Computed values

When NH4PBr4 (space group P2_1) is calculated with r²SCAN+D4, the E_form is -0.49 eV atom⁻¹.
We ran rev-vdW-DF2 on RbAuO (space group I4/mmm) and found that its E_form is -0.91 eV atom⁻¹.